Calculated properties

| Compound | Space group | Case | Method | Remark | Result |
|---|---|---|---|---|---|
| trigonal Ta$_{2}$W$_{2}$SSe$_{7}$ | P3m1, #156 | neutral vacant W site ($\mathrm{Va_{W}}$) (next to 6 Se), 48-atom cell, μ$_{i}$ = μ$_{i}$(pure element) | r²SCAN+D3(BJ) | - | E$_{f}$ 4.95 eV |
| Mn2GeSe4 | I-42m | - | DFT-r2SCAN | not the ground state | total magnetic moment per atom 1.43 μB/atom |
| orthorhombic dicalcium cuprate | Immm, #71 | Y-on-Ca substitution ($\mathrm{Y_{Ca}}$), 25% Y doping | DFT-r2SCAN | - | a 3.213 angstrom; lattice parameter b 3.709 angstrom; c-axis length 12.60 angstrom; doped-site bond distance d$_{avg}$, averaged over the 7 nearest neighbours 2.402 angstrom; ΔV$_{atom}$/V$_{atom}$ 0.920 % |
| tetragonal CaPd$_{2}$GeSi | I4mm, #107 | - | DFT-HSE06 | - | mean density of states in a window of roughly ±0.4 eV centred on E$_{F}$ 0.418 states/eV per atom |
| Sc2InN3 | Pmmm | Cd substituting for In, 1 in 4 | DFT-HSE06 | - | calculated largest gap near E$_{F}$ 1.429 eV; calculated electronic gap between occupied and empty levels 0.000 eV |
| Mg2HgZnTe4 | P-4m2 | Ga substituting for Zn, 1 in 4 | DFT-HSE06 | doubtful: it includes the strain energy of another functional's geometry | ΔE$_{sub}$ 1.18 eV |
| α-TiAu | - | Na-on-Ti substitution ($\mathrm{Na_{Ti}}$), 1-in-16 replacement | GAM | - | mean density of states in a window of roughly ±0.4 eV centred on E$_{F}$ 0.718 states/eV per atom |
| orthorhombic strontium zinc antimonide (Sr$_{2}$ZnSb$_{2}$) | Cmc2$_{1}$, #36 | (100) face, 4.6 Å slab | DFT-r2SCAN | - | conduction band minimum below the vacuum level 1.47 eV |
| Zr6CN | P-31c | - | DFT-r2SCAN | - | a 5.716 angstrom; c-axis length 10.59 angstrom |
| tetragonal yttrium antimonide (Y$_{2}$Sb) | P4/nmm, #129 | (100) face, 6.6 Å slab | PET-MAD-S 1.6 (machine-learned potential) | - | surface formation energy 1.01 J/m^2 |
| (100) tetragonal intermetallic TiTa$_{8}$ surface | I4/mmm, #139 | 9.8 Å slab | DFT-HSE06 | - | mean density of states in a window of roughly ±0.2 eV centred on E$_{F}$ 0.682 states/eV per atom |
| (010) orthorhombic Mo$_{3}$GeSi$_{5}$ surface | Imm2, #44 | 9.6 Å slab | DFT-r2SCAN | - | work function 4.73 eV |
| cubic antiperovskite Na$_{3}$TeH | - | - | HSEsol | - | calculated largest gap near E$_{F}$ 3.438 eV; calculated electronic gap between occupied and empty levels 3.438 eV |
| hexagonal Bi$_{2}$Si$_{3}$O$_{9}$ | P6$_{3}$/m, #176 | Rh-on-Si substitution ($\mathrm{Rh_{Si}}$), 1-in-6 replacement | DFT (LDA) | - | total magnetization of the cell 1 μ_B; maximum site-projected spin moment 0.516 μ_B |
| Y3FeAl3Sn2 | P-62m | neutral Al vacancy, 27-atom cell, from the pure elements | DFT-r2SCAN | - | E$_{f}$ 2.42 eV |
| monoclinic HfTiS$_{2}$Se$_{2}$ | Pm, #6 | sheet, number of layers: 1 | DFT-r2SCAN | - | conduction band minimum below the vacuum level 5.45 eV |
| Hf3ZrSeTe7 | Cm | - | OFR2 | doubtful: it includes the strain energy of another functional's geometry | formation energy per atom -0.99 eV/atom |
| IrRh2In3 | Cmmm | (010) surface, 13.1 Å film | DFT-HSE06 | - | mean density of states in a window of roughly ±0.2 eV centred on E$_{F}$ 0.385 states/eV per atom |
| rhombohedral ZrBrCl | R3m, #160 | sheet, number of layers: 1 | DFT-r2SCAN | doubtful | IP 4.18 eV |
| (111) L12 USn$_{3}$ surface | - | 5.2 Å slab | DFT (LDA) | not the ground state; doubtful | mean density of states in a window of roughly ±0.2 eV centred on E$_{F}$ 2.889 states/eV per atom; maximum site-projected spin moment 2.231 μ_B |
| Fe3Co3Ni | P1 | - | DFT-r2SCAN | - | mean density of states in a window of roughly ±0.4 eV centred on E$_{F}$ 0.619 states/eV per atom; spin polarization ratio near the Fermi energy -57.71 %; maximum site-projected spin moment 2.814 μ_B |
| tetragonal barium iron tantalate | P4/mmm, #123 | S-on-O substitution ($\mathrm{S_{O}}$) (next to 2 Ta), 1-in-24 replacement | AM05 | not the ground state | mean density of states in a window of roughly ±0.4 eV centred on E$_{F}$ 0.203 states/eV per atom; spin polarization ratio near the Fermi energy -48.98 %; maximum site-projected spin moment 3.567 μ_B |
| Sr2PtPd3Si4 | C222 | neutral N interstitial, 30-atom cell | DFT-HSE06 | - | mean density of states in a window of roughly ±0.4 eV centred on E$_{F}$ 0.334 states/eV per atom |
| RhCoCu2Al6 | P3m1 | - | DFT-r2SCAN | - | mean density of states in a window of roughly ±0.4 eV centred on E$_{F}$ 0.328 states/eV per atom |